DFT results

monoclinic Ge3Bi2Te6 [Cm], B_Ge center (site 2 of 3), site fraction 1/9 by DFT-LDA (remark: doubtful: it includes the strain energy of another functional's geometry) → substitution energy 2.2 eV